DFT results

Q: What does r2SCAN-D4//ωB97X-D3(BJ) give for the gas-phase ion-pair formation e⁻ + Rh(CO)(CNMe) → Rh(CNMe)⁻ + CO⁺ + e⁻ (CNMe: methyl isocyanide) (remark: not checked against measurements)?
A: The 0 K thermochemical threshold energy is 14.87 eV.

Q: What does PBE0-D3(BJ)//ωB97X-D3(BJ) give for the gas-phase dissociative ionization e⁻ + GeMe2 → GeMe⁺ + CH3 + 2 e⁻ (remark: not checked against measurements; a structure keeps a stray imaginary mode)?
A: The 0 K thermochemical threshold energy is 9.68 eV.